Calculated properties

crystal	symmetry	system	method	remark	result
Ag	Fm-3m	Pt on Ag's site at the coherent twin boundary on (111)	RPBE on rescaled r²SCAN geometries (VASP)	not checked against measurements	segregation energy at the site closest to the fault plane (negative = bound) 0.014 eV; E_seg at the most stable site near the fault, negative for binding 0.008 eV
hexagonal titanium	P6₃/mmc	Ir on Ti's site at the top of the slip by 1/3[-12-10] on (10-10)	PBEsol on r²SCAN geometries	not checked against measurements; the reference site may not be converged	segregation energy at the site closest to the fault plane (negative = bound) -0.322 eV; E_seg at the most stable site near the fault, negative for binding -0.489 eV
Os	P63/mmc	Se on Os's site at the I2 stacking fault on (0001)	DFT-r2SCAN	not checked against measurements; the reference site may not be converged	segregation energy at the site closest to the fault plane (negative = bound) -0.874 eV
Ru	Fm-3m	S on Ru's site at the intrinsic stacking fault on (111)	RPBE on rescaled r²SCAN geometries (VASP)	not checked against measurements; the reference site may not be converged; a lower structure may be missing	segregation energy at the site closest to the fault plane (negative = bound) 0.475 eV; E_seg at the most stable site near the fault, negative for binding 0.001 eV
Mg in place of one Si atom in the top plane of the Si/Ti-terminated Ti5Si3(0001) surface	-	Mg relaxes off the site	r²SCAN+rVV10 on rescaled rev-vdW-DF2 geometries	the same calculation in rev-vdW-DF2 missed its lab check on pure metals; the slab may have a lower magnetic state; not fully relaxed; reference state: run without spin, though it may be magnetic	E_seg (vs. equivalent site 5.1 Å deep, negative when this site is preferred) -1.53 eV
H in place of one Si atom 3.1 Å below the Ni-terminated δ-Ni2Si(100) surface	-	axes b < a < c, H sits at the side of the vacancy, whose formation is included	r²SCAN+rVV10 on rescaled rev-vdW-DF2 geometries	the same calculation in rev-vdW-DF2 missed its lab check on pure metals	E_seg (vs. equivalent site 3.5 Å deep, negative when this site is preferred) 0.33 eV
hexagonal rhenium	P6₃/mmc	Nb on Re's site at the I2 stacking fault on (0001)	RPBE on r²SCAN geometries	not checked against measurements	segregation energy at the site closest to the fault plane (negative = bound) -0.419 eV
cubic germanium	Fd3̄m	interstitial Cr at the extrinsic stacking fault on (111), charge +1	PBEsol on rescaled r²SCAN geometries (VASP)	not checked against measurements	segregation energy (on the site in or beside the fault that is lowest in r2SCAN, but not in this method, negative if bound) -0.007 eV